First-principles data

Calculations on Fe(100) on BaHfN2(001) with r2SCAN+rVV10 with HSE06 band edges (remark: this method failed a lab check: a barrier's change between two metals on one substrate) yield an electron injection barrier of 0.127 eV and a hole injection barrier of 2.01 eV.